First-principles data

rev-vdW-DF2//r2SCAN+rVV10 run on amorphous-phase HfOF2, reaction Hf* + 4 F* + 4 Al(CH3)3(g) → Hf vacancy + Hf(CH3)4(g) + 4 AlF(CH3)2(g) at a top Hf atom (originally bonded to 6 F), A = 1.39 nm² per surface cell (remark: r2SCAN+rVV10 missed its lab check on which materials etch; one site of one small amorphous model) finished: ΔE_overall per atom removed = 3.46 eV
B2GP-PLYP-D3(BJ)//ωB97X-D3(BJ) run on the gas-phase dissociative electron attachment e⁻ + SiMeI → SiI + CH3⁻ (remark: not checked against measurements) finished: 0 K thermochemical limit for the reaction = 2.99 eV
HSE06 on r2SCAN geometries run on reduced-density amorphous InGaZnO4 (ρ = 5.53 g cm⁻³), O atom (bonded to 3 In and 1 Zn; 2.75 Å from the defect) at an O vacancy holding one H (charge -1; as H on metal; the missing O was bonded to 2 In and 1 Zn; nearest metals In at 2.0 Å, In at 2.1 Å, Zn at 2.7 Å, Zn at 3.5 Å and In at 3.6 Å) (remark: such values missed their lab check; a learned potential made the glass; it may ionize in a larger cell; metals trap two of the electrons, and in HSE06 such forms are almost never as stable as charge +1) finished: oxygen-17 quadrupolar coupling C_Q = -2.64 MHz
r2SCAN on r2SCAN+rVV10 geometries run on gaseous titanium tetrachloride (TiCl4), Cl atom (bonded to Ti; one of 4 alike), isolated molecule finished: ground-state Bader charge of Cl = -0.50 e, QTAIM charge of Cl in the presence of the core hole, including the hole's charge = 0.14 e
a collision-limit estimate on ωB97M(2)//PBE0-D3(BJ) run on gas-phase reaction AlF2Cl → AlFCl + F (remark: not checked against measurements) finished: upper bound on log10(k∞/s⁻¹) at 200 °C = -52.5, upper bound on log10(k∞/s⁻¹) at 300 °C = -40.3, upper bound on log10(k∞/s⁻¹) at 400 °C = -31.8
a collision-limit estimate on CCSD(T)//PBE0-D3(BJ) run on gas-phase reaction BH3(NHMe2) → BH3 + HNMe2 (remark: not checked against measurements) finished: upper bound on log10(k∞/s⁻¹) at 200 °C = 1.4, upper bound on log10(k∞/s⁻¹) at 300 °C = 4.3, upper bound on log10(k∞/s⁻¹) at 400 °C = 6.3
optB88-vdW//r2SCAN+rVV10 run on amorphous TiO2 with 4.1 OH per nm², reaction O-H* + Hf(NMe2)4 → O-Hf(NMe2)3* + HNMe2 (Hf(NMe2)4 = tetrakis(dimethylamido)hafnium) at a full inhibitor layer of acetic acid (bound by AcOH + OH* → C2H3O2* + H2O; 4.1 per nm²), less one molecule per cell,, 1.46 nm² cell (remark: not checked against measurements; from a constrained structure, not a true saddle; one patch of a glass that a learned potential made) finished: transition-state energy relative to the separated reactants = -1.44 eV, ETS(inhibited) − ETS(uninhibited), each at its best site = 0.73 eV
DFT-r2SCAN run on c-Si, B(Si)–F(i), charge 0, C1 but nearly Cs symmetry, local vibrational mode: the 2nd highest of 4, shared by the defect's B and F finished: change in harmonic wavenumber when the defect's boron-11 atom is replaced by boron-10 = 21.0 cm⁻¹, ²⁸Si→³⁰Si isotope shift of the harmonic frequency for one Si atom 2.08 Å from the defect's B = -2.1 cm⁻¹
HSE06 on r2SCAN geometries run on amorphous mixed oxide of indium, gallium and zinc in the atomic proportions 1:3:6, H atom (neighbours Zn at 1.82 Å (which has 3 O), Ga at 1.85 Å (4 O), In at 2.05 Å (5 O); nearest O at 2.44 and 2.51 Å) at an O vacancy holding one H (charge 0; as H on metal; the missing O was bonded to 1 In, 1 Ga and 2 Zn; nearest metals Zn at 1.7 Å, Zn at 1.9 Å, Ga at 2.2 Å, In at 2.3 Å and Zn at 2.8 Å) (remark: a learned potential made the glass; it may ionize in a larger cell; this form is never the stable one in HSE06) finished: s-channel spin population in the atom's projector augmented-wave sphere = 0.026 electrons
r2SCAN+rVV10 run on α-cristobalite SiO2(101) with 4.9 single silanols per nm², band of the antisymmetric Si-H stretch of SiH3 bonded to O (one mode per cell) at the reacting site after the step Hf-O-H* + SiH3(NiPr2) → Hf-O-SiH3* + HNiPr2 (earlier: HfCl4 binds at O-H and loses Cl as HCl, then H2O replaces the grafted group's Cl with OH, releasing HCl (three times)), 1.6 nm² cell (remark: the product may have lower forms) finished: mean bond length ⟨r⟩ of the stretching bonds = 1.483 Å, Cartesian force constant of the bonded pair projected onto the bond axis = 16.5 eV/Å²
BEEF-vdW on rescaled rev-vdW-DF2 geometries run on Al-terminated NiAl(100) with one Ni atom 4.3 Å below the surface replaced by O, optimized geometry has O off its nominal site (remark: the same calculation in rev-vdW-DF2 missed its lab check on pure metals; the clean slab may be magnetic) finished: substitution energy with O referenced to gas-phase H2O minus H2 and Ni to ferromagnetic bulk Ni = 1.33 eV
DFT-r2SCAN run on amorphous In-Ga-Zn oxide (In:Ga:Zn = 5:1:3), O atom (bonded to 3 In and 1 Zn at 1.90 to 2.29 Å), defect-free, quenched sample 2 (remark: such values missed their lab check; a learned potential made the glass; the sign means little, as η is near 1) finished: oxygen-17 quadrupolar coupling C_Q = 2.18 MHz, quadrupole asymmetry parameter η = 0.94
r2SCAN+rVV10 run on (Ti, C)-codoped zb-Al0.67Sc0.33N (Ti on 4.17% of cation sites, C on 4.17% of anion sites), zero stress, one Al30Sc16Ti2C2N46 special quasirandom structure (SQS) finished: N effective coordination number = 3.8, mean bond length of nitrogen atoms = 1.956 Å, C effective coordination number = 4.0, mean bond length of carbon atoms = 1.982 Å
CCSD(T) with measured sublimation enthalpies run on reaction Ru(Me-amd)2(CO)2(g) + 1/8 chd(g) → Ru(s) + 2 CH3NC(CH3)NCH2(g) + 2 CO(g) + 3/4 CH4(g), Me-amd: N,N'-dimethylacetamidinate, chd: 1,3-cyclohexadiene finished: change in enthalpy on reaction, ΔH, at 298 K = 2.78 eV
rev-vdW-DF2 run on CH3F* on NiSi(010) (Ni/Si termination, cell with b < a < c) finished: change in zero-point energy upon adsorption = 0.02 eV, Bader charge on the adsorbate (net) = -0.04 e, ΔΦ (after minus before adsorption) at one adsorbate per 1.16 nm² = -0.47 eV, ω_max of the adsorbate (harmonic) = 3045 cm⁻¹
r2SCAN+rVV10 run on bare monoclinic-phase HfO2 (-111) substrate, C atom (bonded to 2 H, N and C, and to Hf of the surface) of intact adsorbed Hf(NEtMe)4, 0.76 nm⁻² coverage finished: smallest bonded C–H distance = 1.10 Å, largest bond length d(C–H) = 1.12 Å, C–N bond length = 1.47 Å, length of the C–C bond = 1.53 Å, length of the C-Hf bond to the substrate = 2.88 Å, height relative to the topmost heavy atom of the surface before adsorption = 1.2 Å
r2SCAN+rVV10//rev-vdW-DF2 run on the reaction BH2OC(CH3)(CHC(CH3)(O))* → acac* + BH2* on Cu(111), acac: acetylacetonate (remark: not checked against measurements) finished: ΔE_rxn (species adsorbed separately) = 0.67 eV
RPBE//r2SCAN+rVV10 run on bare tetragonal W2N(001), of the β-Mo2N type, reaction aniline → C6H6N* + H* (by C-H scission, on the surface's metal atoms), 1.46 nm² cell (remark: not checked against measurements; its electronic state is in doubt; the slab has a lower form) finished: reaction energy before product desorption, relative to the separated reactants, with the surface annealed = -1.36 eV
DFT-r2SCAN run on Rh (Fm-3m, #225), under uniaxial compression along [111], all other stress components relaxed (remark: run without spin, though a magnetic state lies lower at the highest stress; past the first instability in r2SCAN) finished: E_strain at 17% compressive strain = 729.9 meV atom⁻¹, E_strain at 18% compressive strain = 796.1 meV atom⁻¹
PBE0-D3(BJ)//ωB97X-D3(BJ) run on gas-phase dissociative electron attachment e⁻ + SiMe(CF3) → SiMe + CF3⁻ (remark: not checked against measurements) finished: 0 K thermochemical limit for the reaction = 1.44 eV
HSE06 on r2SCAN+rVV10 geometries run on polar o-phase (Pca21) ZrO2 (101) film with 8 layers of metal ions and vacuum on both sides, polar c axis, NH2⁻ groups added to the positive face and H⁺ ions to the negative face, 1 of each per 37 Å² surface cell (remark: not checked against measurements; sensitive to the arrangement of H) finished: vacuum-level shift on going from the negatively to the positively polarised face = 0.25 eV, change in ionization potential relative to the bare film (from the bulk VBM, averaged over both surfaces) = -0.57 eV
DFT-r2SCAN run on Al on Mo's site in a stack of monoclinic HfO2(010) between Mo(110) electrodes with 5.6 more O per nm², electrode termination layer at interface 1, bonded to 9 Mo and 2 O atoms, sheet density 9.4×10¹³/cm² (remark: one site in one model; only its sign was checked against measurements) finished: ΔΦe, positive for increasing effective work function = -0.02 eV
rev-vdW-DF2 run on C2H2* → CHC* + H* on the Si-terminated C54-TiSi2(111) surface (remark: this method missed its lab check) finished: transition-state energy relative to the adsorbed reactant = 1.71 eV, apparent activation energy relative to the gas-phase reactant = -0.76 eV
optB88-vdW//r2SCAN+rVV10 run on bare W(110), reaction Ru(EtCp)2 → C14H17Ru* + H* (by C-H scission; Ru(EtCp)2 = bis(ethylcyclopentadienyl)ruthenium), 1.13 nm² cell (remark: not checked against measurements) finished: reaction energy from the separated reactants to the adsorbed products = -4.04 eV